Calculated properties

PBEsol on HSE06 geometries gives Al on Si's site next to interstitial H in β-Si3N4 [P63/m] (charge -1, spin 1/2, about Cs symmetry, nucleus: H with 3 N at 2.37 to 2.51 Å, 1 Al at 2.59 Å and 1 Si at 2.71 Å, part of the defect and with the most spin) (remark: this charge is never the stable one) a ¹H isotropic hyperfine coupling constant of 1227 MHz, a T(¹H) (A∥ = A_iso + 2T) of 1.00 MHz and an atomic spin population (Voronoi partitioning) of 0.751 electrons. HSE06 predicts that the Al_Si–H_i complex in 4H-SiC (4H polytype, charge -1, spin 1/2, on the quasi-cubic site of Si, about Cs symmetry, nucleus: H with 3 Si at 1.94 to 2.02 Å and 3 C at 2.06 to 2.12 Å, part of the defect and with the most spin) (remark: this charge is never the stable one) has a ¹H isotropic hyperfine coupling constant of 1034 MHz, a T(¹H) (A∥ = A_iso + 2T) of 0.87 MHz, an atomic spin population (Voronoi partitioning) of 0.481 electrons, a net s-electron spin within the atom's projector augmented-wave sphere of 0.270 electrons and a site-projected net spin of p character (PAW sphere) of 0.002 electrons.